compound & space group & theory & net moment [μB per atom] \\
\hline
AsKO$_5$Tc & No. 2 & r2SCAN meta-GGA & 0.0 \\
CrNb2Se4 & C2/m & r²SCAN+rVV10 & 0.0 \\
Ag$_3$HfO$_5$Rh & No. 12 & r2SCAN meta-GGA & 0.0 \\
BLaRh & No. 51 & r2SCAN meta-GGA & 0.0 \\
Cu$_3$Te$_4$Zn & No. 156 & r²SCAN+rVV10 & 0.0 \\
AuFeNi$_2$ & No. 123 & r2SCAN meta-GGA & 1.2 \\
BaNi$_2$P$_2$ & No. 139 & r2SCAN meta-GGA & 0.0 \\
B44C3 & P1 & r2SCAN meta-GGA & 0.0 \\